DFT results

Within r2SCANh, CaMg2CdTe2Se2 in I4/mmm (remark: doubtful: the cell and its end members may not have kept one structure) is found to have an enthalpy of mixing ΔH_mix from the I4/mmm end members CaMg2CdSe4 and CaMg2CdTe4 of 26.43 meV/atom.
CaMg2CdTe3Se in Immm was studied in r2SCAN (remark: doubtful: the cell and its end members may not have kept one structure), where its enthalpy of mixing ΔH_mix from the I4/mmm end members CaMg2CdSe4 and CaMg2CdTe4 equals 10.87 meV/atom.